orthorhombic VFeO2F2 [No. 26] by r²SCAN => highest spin moment of any atom 4.040 μ_B
monoclinic gadolinium oxide by PBEsol => highest spin moment of any atom 6.782 μ_B
rhombohedral CoNi2SO6 [No. 146] by PBE (remark: doubtful) => c 13.79 Å
trigonal Ti4V2CN [No. 164] by PBE => density of states N(E) averaged over approximately EF ± 0.2 eV 1.161 states/eV per atom
orthorhombic Bi2CoAlO6 [No. 25], under biaxial strain of -0.8% in the (001) plane by rev-vdW-DF2 (remark: not the ground state) => magnetic moment per atom 0.4 μB/atom
cubic KNbO3 (potassium niobate) [No. 221], uniaxial ε_[111] = +2.4%, ε⊥ = 0 by PET-MAD-S 1.6 (machine-learned potential) => lowest optical phonon frequency at Γ (imaginary shown as negative) -244.0 1/cm
tetragonal HgSn2ZnSe4 [No. 129] by rVV10 (remark: doubtful) => density of states N(E) averaged over approximately EF ± 0.4 eV 0.330 states/eV per atom
tetragonal CaZnO2 [No. 115] by PBE => average volume per atom 15 Å³ per atom
orthorhombic RuNbO4 [No. 65], +3.6% strain applied along the [100] axis by LDA (remark: doubtful: the average over energy may be far from the value at the Fermi level itself, and can even change the other way) => density of states N(E) averaged over approximately EF ± 0.2 eV 0.819 states/eV per atom
rhombohedral Bi2Se3 [R-3m] by PBE+D3(BJ) => C33 45.65 GPa, C44 28.67 GPa
orthorhombic NaLaZr2O6 [No. 51], under biaxial strain of +3.6% in the (010) plane by PBE => electron effective mass m* 0.80 m_e
trigonal ScCu2InO4 [No. 164], +1% strain applied along the [1-100] axis by HSE06 => calculated bandgap 1.9 eV
cubic perovskite CsCaF3 [Pm-3m] by PBE (remark: doubtful) => directional harmonic mean hole mass ⟨1/mh*⟩⁻¹ 3.513 m_e
Li4ScNbN4 [P2/m] by PET-OMat-S (machine-learned potential) (remark: without LO-TO splitting) => maximum zone-center phonon frequency (no LO-TO splitting) 656 1/cm
tellurium-I, under biaxial strain of +3% in the (0001) plane by PBE+D3(BJ) => lowest optical phonon frequency at Γ (imaginary shown as negative) 80.99 1/cm
cubic K2AgMnF6 [No. 225] by SCAN => density of states N(E) averaged over approximately EF ± 0.2 eV 0.194 states/eV per atom, electron spin polarization in an energy window around EF 100 %, highest spin moment of any atom 3.889 μ_B